Computed values

Q: What does ωB97M-V//ωB97X-D3(BJ) give for e + CHF2CHF → H + C2HF3+ + 2e (dissociative ionization, gas phase) (parent molecule: 1,2,2-trifluoroethyl radical) (remark: not checked against measurements)?
A: The thermodynamic energy threshold E_thr at 0 K is 11.64 eV.

Q: What does DFT-r2SCAN give for Si on As's site next to interstitial H in zinc-blende GaAs (F-43m) (charge 0, nearly C3v symmetry, local vibrational mode: the highest of 6, mainly a stretch of Si-H) (remark: rough, as the stretch pulls hard on its neighbours)?
A: The Δω_harm (H→D at the defect) is -631.3 cm^-1 and the H/D wavenumber ratio in the harmonic approximation on deuteration of the defect is 1.403.

Q: What does HSE06 on r²SCAN geometries give for an O atom (bonded to 1 Ga and 3 Zn; 3.64 Å from the defect) at an O vacancy (charge +2; the missing O was bonded to 1 Ga and 3 Zn; nearest metals Zn at 2.2 Å, Zn at 2.4 Å, Ga at 2.4 Å, Zn at 2.6 Å and Ga at 3.1 Å) in amorphous phase of In-Ga-Zn-O with 1:1:4 cation stoichiometry (remark: such values missed their lab check; a learned potential made the glass)?
A: The C_Q (e²qQ/h) of ¹⁷O is 1.77 MHz.

Q: What does r²SCAN ΔSCF on HSE06 geometries give for a Si atom (bonded to 1 O at 1.66 Å and 3 Si at 2.29 to 2.61 Å; 1.4 Å from the defect's centre; 0.9 Å into the Si from the interface) at an O vacancy (charge 0; 0.4 Å into the Si from the interface) in a stack of SiO2 film on the Si(001) substrate in model 3 (remark: atoms' shifts narrowly missed their lab check; one small model of the interface; the frozen core made Si's shifts 12% too large in test molecules)?
A: The change in the same atom's Si 2p binding energy on introducing the defect is -0.60 eV.

Task: estimate the DFT-r2SCAN result for an O atom (bonded to 1 Ga and 2 Zn; 3.78 Å from the defect) at an O vacancy (charge +2; the missing O was bonded to 1 Ga and 3 Zn; nearest metals Ga at 2.5 Å, Zn at 2.6 Å, Zn at 2.7 Å, Zn at 2.8 Å and Ga at 3.6 Å) in non-crystalline Ga-Zn oxide of metal composition Ga:Zn = 1:1 (remark: not checked against measurements; a learned potential made the glass; includes a lasting rearrangement of the glass; without the cell's charged background, about 0.2 eV higher per unit of positive charge; with the core hole its sign may differ).
Answer: initial-state O 1s core-level shift (CLS) from the mean O binding energy in the defect-free film -0.32 eV and ΔE_B(O 1s, initial state) with respect to the same site in the defect-free cell 0.21 eV

Q: What does optB88-vdW//rev-vdW-DF2 give for CH3OH adsorbed on Si-terminated CoSi2(111) (remark: the same calculation in rev-vdW-DF2 missed its lab check)?
A: The adsorption energy (negative values indicate binding) is -0.56 eV and the formation energy referenced to gas-phase CH4, H2O and H2 is 0.59 eV.

Task: estimate the LAK + Boltzmann transport with a constant relaxation time result for Rh2CaGe2 (I4/mmm) (after r2SCAN structural relaxation) (remark: the same calculation in r2SCAN missed its lab check on Hall coefficients for a constant mean free path; the mean Hall coefficient's sign depends on the scattering that is assumed).
Answer: ordinary R_H (B ∥ a, B → 0, 295 K) 3.94 ×10⁻¹⁰ m³/C, ordinary part of the weak-field Hall coefficient at 295 K for H//c (R_H < 0 if electron-like) -0.242 ×10⁻¹⁰ m³/C and ordinary Hall coefficient R_0 in the weak-field limit at 295 K, averaged over directions (negative for electron-like carriers) 2.54 ×10⁻¹⁰ m³/C

Task: estimate the r²SCAN+rVV10 result for B-doped layered hexagonal AlN (16.7% of cation sites, layers held flat) (film constrained in plane to the (0001) net of the wurtzite phase, equibiaxial strain +3%, alloy modeled by one Al40B8N48 SQS) (remark: not checked against measurements).
Answer: a lattice parameter 3.109 Å and c 4.538 Å

Task: estimate the scalar-relativistic r²SCAN result for a neutral Si atom interacting with a neutral Pb atom in vacuum (interaction energy as a fraction of the bare internuclear repulsion, lowest state identified) (remark: not checked against measurements; lacks spin-orbit coupling, which matters here).
Answer: screening function at an interatomic distance of 1.6 Å 0.000926, screening function at an interatomic distance of 1.8 Å 0.000294, screening function at an interatomic distance of 2 Å -5.42e-05 and screening function at an interatomic distance of 2.2 Å -0.000268

Task: estimate the DD-r²SCAN result for Ta incorporated on the Al sublattice (Ta_Al) in w-aluminum nitride (ground-state structure at each charge state q) (remark: not checked against measurements).
Answer: transition level ε(+/2+) measured from the VBM 3.79 eV, pressure coefficient of the (+2/+1) transition level relative to the valence band maximum 0 meV/GPa and pressure coefficient of the (+2/+1) transition level relative to the conduction band, as depth below the CBM 44 meV/GPa

Task: estimate the DFT-r2SCAN result for a Zn atom (neighbours O at 1.91, 1.99, 2.04 and 2.15 Å; H at 1.71 Å; nearest metal Ga at 2.98 Å; 1.71 Å from the defect) at interstitial H (charge 0; as H on metal; nearest metals Zn at 1.7 Å, Zn at 1.9 Å, Zn at 2.7 Å, In at 2.8 Å and Zn at 2.8 Å) in amorphous phase of In-Ga-Zn-O with 1:3:2 cation stoichiometry (remark: a learned potential made the glass; this form is never the stable one in HSE06).
Answer: N_s↑ − N_s↓ in the atom's PAW sphere 0.000 electrons, p component of the local spin magnetization in the PAW sphere 0.003 electrons and local d spin magnetization in the PAW sphere 0.079 electrons

Q: What does r²SCAN+rVV10 give for the band of the rock of CH3 bonded to N (mixed with the bend of OH bonded to Si; symmetric N-C stretch of CH3 bonded to N; the 6th highest in wavenumber of 6 such; one mode per cell) at the reacting site after the step O-H* + SiMe2(NMe2)2 → O-SiMe(NMe2)2* + CH4 on amorphous SiO2 surface model (OH coverage = 4.1 nm⁻²) (in-plane cell area of 1.5 nm²) (remark: such values missed their lab check in r2SCAN+rVV10; one small patch, and a learned potential made the glass; the product may have lower forms)?
A: The wave number (harmonic) is 963 cm^-1.

Q: What does rev-vdW-DF2//r²SCAN+rVV10 give for the reaction BCl3 → BCl2* + Cl* on amorphous HfO2 film surface with an areal OH density of 6.7/nm² (A = 1.19 nm² per cell) (remark: r2SCAN+rVV10 missed its lab check on barriers; includes a surface proton's move; one patch of a glass that a learned potential made; other bonds change too)?
A: The energy barrier with respect to the adsorbed state is 0.14 eV.

Q: What does DFT-r2SCAN give for the Li–F complex (Li_Zn–F_i) in IGZO (InGaZnO4) (P2/m) (ordered cation sublattice, most stable configuration taken separately for each charge state) (remark: the pair may not be bound; not checked against measurements)?
A: The minimum principal component of the elastic dipole tensor, charge state -2, Fermi level at the valence band maximum (positive for expansion) is -2.5 eV, the elastic dipole tensor, middle principal component, q = -2, E_F at VBM, positive if the defect expands the lattice is 8.8 eV and the highest principal component of the elastic dipole tensor, P_max (charge state -2, Fermi level at the valence band maximum, positive for expansion of the host) is 13.2 eV.

Task: estimate the RPBE result for a 3-atom Co cluster on Rh(111) (lowest form found, unreacted with the surface) (remark: the same calculation in r2SCAN+rVV10 missed its lab check).
Answer: binding energy per atom relative to isolated adatoms (positive = bound) 0.41 eV, energy cost of splitting off one atom as an isolated adatom 0.88 eV, excess energy per atom relative to the bulk metal 0.75 eV and cluster binding energy per atom with respect to atoms in vacuum (> 0 if bound) 3.60 eV

Q: What does DFT-HSE06 give for Mo incorporated on the Ga sublattice (Mo_Ga) in α-gallium nitride (net magnetization 0 μB (q = +3), 1 μB (q = +2)) (remark: such energies were too low in their lab check)?
A: The vertical optical emission energy, conduction band to defect, charge +3 before capture is 1.73 eV, the vertical electron photoionization energy of the defect in charge state +2 is 2.99 eV, the vertical PL energy, valence band hole captured by the defect at q = +2 is 0.23 eV and the vertical excitation energy from the VBM to the defect level, initial charge state +3 is 1.48 eV.

Q: What does HSE06 on r²SCAN geometries give for an O atom (bonded to 4 In; 3.18 Å from the defect) at interstitial H (charge -1; as H on metal; nearest metals In at 1.8 Å, In at 2.0 Å, In at 3.1 Å, In at 3.4 Å and In at 3.4 Å) in glassy In2O3 (remark: such values missed their lab check; a learned potential made the glass; usually not the lowest form at this charge; includes a lasting rearrangement of the glass)?
A: The C_Q (e²qQ/h) of ¹⁷O is 2.26 MHz.

Q: What does DFT (LDA) give for Ruddlesden-Popper Sr3Ti2O7 with Sr-site Pb substitution (x = 4/2 per formula unit) (lowest arrangement found, stress-free, space group P-1, the ideal Ruddlesden-Popper cell's axes a ≤ b) (remark: the same calculation in PBEsol on the r2SCAN+rVV10 structure missed its lab check; functionals give different space groups)?
A: The clamped-ion permittivity ε_∞,a is 7.18, the ε_∞ along b is 6.62 and the high-frequency relative permittivity parallel to the c axis is 6.97.

Task: estimate the r²SCAN-D4//PBE0-D3(BJ) result for the gas-phase reaction Pb(NEtMe)4 → PbH(NEtMe)3 + MeN=CHMe (remark: not checked against measurements).
Answer: reaction enthalpy at 298 K 57.7 kJ/mol

Q: What does DFT-r2SCAN give for H_i defect in amorphous In-Zn oxide, cation ratio In:Zn = 1:2 (charge state -1, H forms a hydroxyl on an O with one Zn (1.94 Å) and two In neighbours (2.33, 2.47 Å), nearest other O 1.74 Å from H) (remark: a learned potential made the glass; this method's wavenumbers just missed their lab check)?
A: The harmonic O–H stretch wavenumber is 3418 cm^-1, the O–H bond distance is 0.976 Å and the QTAIM charge of H is 0.58 e.

Task: estimate the optB88-vdW//r²SCAN+rVV10 result for the reaction Hf(NMe2)4 → Hf(NMe2)3* + NMe2* (Hf(NMe2)4 = tetrakis(dimethylamido)hafnium) at a full inhibitor layer of iodoethane (bound by EtI → C2H4* + I* + ½ H2; 2.7 per nm²), less one molecule per cell, on clean tungsten (110) surface (A = 1.48 nm² per cell) (remark: not checked against measurements; from a constrained structure, not a true saddle; the inhibitors move aside, over an unknown barrier; the reference layer relaxed to a lower form).
Answer: ΔE_TS (vs. separated reactants) -0.11 eV, energy barrier with respect to the adsorbed state 1.00 eV and inhibitor-induced shift in transition-state energy (inhibited minus uninhibited surface, each at its best site) 2.85 eV

Task: estimate the DD-RSH-CAM result for Ta incorporated on the Pb sublattice (Ta_Pb) in macedonite (lead titanate).
Answer: 0–0 transition energy for hole capture starting from charge state +2 2.68 eV, lattice relaxation energy for hole capture by the +2 charge state 0.84 eV, average phonon energy ⟨ħω⟩ for hole trapping at a defect of charge +2 73 meV, lower bound on the HR factor for hole capture at charge +2 11.5, classical hole capture barrier from the configuration coordinate diagram (initial charge +2) 1.01 eV and free-to-bound emission peak (radiative hole capture, initial q = +2) 1.84 eV

Q: What does ωB97M-V/C-PCM//B3LYP-D4 give for the oxidation of the Si–Si bond in the silicon cluster model Si(SiH3)(OH)F–SiH3 by aqueous peracetic acid (explicit solvation by 3 extra waters, 1 molar etchant, oxidation in more than one elementary step) (remark: this method missed its lab check; the change with temperature is unreliable)?
A: The log10(k_Eyring/s⁻¹) per bond at 80 °C with 1 mol/L etchant is 0.2.

Task: estimate the ωB97M-V/SMD//B3LYP-D4 result for the aqueous cleavage of the Si-C bond of Si(CH2SiH3)F2-CH2SiH3 (a cluster model of SiC or SiCO) by HF2⁻ (3 further explicit waters, etchant at 1 mol/L, associative path) (remark: this method missed its lab check).
Answer: Gibbs energy change ΔG for forming the prereaction complex from the separated reactants at 25 °C 29.4 kJ/mol, first transition-state free energy referenced to the reactants at infinite separation (silicon–fluorine bond formation, 25 °C) 39.7 kJ/mol, Gibbs energy of the addition intermediate at 25 °C measured from the isolated reactants 24.5 kJ/mol, Gibbs free energy of TS2 (Si–C bond cleavage with H transfer) relative to the separated reactants at 25 °C 137.4 kJ/mol and G_rel of the product complex (25 °C, reference: infinitely separated reactants) -92.2 kJ/mol

Q: What does harmonic transition-state theory on r²SCAN+rVV10//rev-vdW-DF2 give for the decomposition step of surface-bound cyclic CH2CH2CH2CH2CH to cyclic CH2CH2CH2CHCH plus adsorbed H on Ni(111) (remark: the same calculation in rev-vdW-DF2 missed its lab check on barriers)?
A: The log10 of the forward rate constant in s⁻¹ at 200 °C is 12.2, the log10 of the forward rate constant in s⁻¹ at 300 °C is 12.4, the log10 of the forward rate constant in s⁻¹ at 400 °C is 12.5 and the lg(k_rev/s⁻¹) at 300 °C, site-normalised, unit coverages is 7.4.

Task: estimate the LAK result for Ni5Sb2 (C2/m) (r²SCAN geometry, b < c < a setting).
Answer: Fermi velocity averaged over the Fermi surface 3.82 ×10⁵ m/s

Q: What does transition-state theory with Eckart tunneling on ωB97M-V//ωB97X-D3(BJ) give for the gas-phase silylation Ta(CH3)3Cl2 + SiH4 → Ta(SiH3)(CH3)3Cl + HCl (remark: not checked against measurements)?
A: The log10 rate constant (cm3 molecule-1 s-1, 100 °C, high-P limit) is -39.8, the log10 rate constant (cm3 molecule-1 s-1, 200 °C, high-P limit) is -34.0, the log10 rate constant (cm3 molecule-1 s-1, 300 °C, high-P limit) is -30.2 and the log10 rate constant (cm3 molecule-1 s-1, 400 °C, high-P limit) is -27.5.

Q: What does ωB97X-D3(BJ) give for gaseous GaMe2(iBu)⁻ (doublet, anion of: isobutyldimethylgallium) (remark: the ion is at best metastable)?
A: The zero-point energy correction is 5.203 eV.

Q: What does DFT-r2SCAN give for an In atom (with a share of the trapped electrons; neighbours O at 2.02, 2.11, 2.12 and 2.19 Å; nearest metal Zn at 2.96 Å; 2.21 Å from the defect) at an O vacancy holding one H (charge -1; as H on metal; the missing O was bonded to 3 In and 1 Ga; nearest metals Ga at 1.6 Å, In at 2.2 Å, In at 2.4 Å, In at 2.5 Å and Ga at 3.4 Å) in amorphous In-Ga-Zn oxide (In:Ga:Zn = 2:1:2) (remark: a learned potential made the glass; the structure isn't a minimum in HSE06; it may ionize in a larger cell; metals trap two of the electrons, and in HSE06 such forms are almost never as stable as charge +1)?
A: The defect-induced increase in the s-electron population of the atom's sphere is 0.05.

Task: estimate the PBE0-D3(BJ)//ωB97X-D3(BJ) result for the gas-phase ion-pair formation e⁻ + ZrCp(NMe2)3 → Zr(NMe2)3⁺ + Cp⁻ + e⁻ (remark: not checked against measurements).
Answer: thermodynamic energy threshold E_thr at 0 K 7.42 eV

Q: What does PBEsol ΔSCF on r²SCAN geometries give for the C–Ga complex (C_O–Ga_Al) in α-alumina (R-3c) (charge -2, atom: C with 1 Ga at 1.86 Å and 4 Al at 1.88 to 2.01 Å, part of the defect) (remark: such values missed their lab check; less sure, as charge may have moved towards the hole)?
A: The C 1s core-level binding energy shift relative to substitutional C on the Al site in charge state +1 is -11.43 eV.

Q: What does DFT-r2SCAN give for diffusion of interstitial Mg in tungsten disilicide (WSi2) (I4/mmm)?
A: The m_Mg at the TS is 0.0 μ_B, the relaxation volume at the saddle point is 28.6 Å3, the d_min(Mg-Si) at the TS is 2.31 Å and the d_min(Mg-W) at the TS is 2.47 Å.